Simulation summary

Task: estimate the AM05 result for WRu3Ge4 (R3).
Answer: DOS within ~0.4 eV of E$_F$ 0.627 states/eV per atom